DFT results

DFT-r2SCAN gives Si dangling bond with mixed Ge/O/Si backbonding near the interface of a HfO2/SiO2 stack on Si0.5Ge0.5(001) pseudomorphic to Si (0.4 Å into the Si0.5Ge0.5 from interface 4, the lower (001) face of Si0.5Ge0.5 against SiO2, total charge 0, reaction: Si-H + H′2 → Si-H′ + HH′) (remark: one path at one site in one model; the products have a lower arrangement; only H's modes are counted; the same calculation in HSE06 missed its lab check) a change in forward barrier height due to zero-point energy, for hydrogen of -0.029 eV, a ΔE_ZPE‡ (forward, D) of -0.020 eV, a zero-point contribution to the barrier of the back reaction with hydrogen of -0.052 eV, a ZPE(transition state) − ZPE(final state) for deuterium of -0.036 eV, a ΔZPE of reaction for H of 0.023 eV and a ΔZPE of reaction for D of 0.016 eV.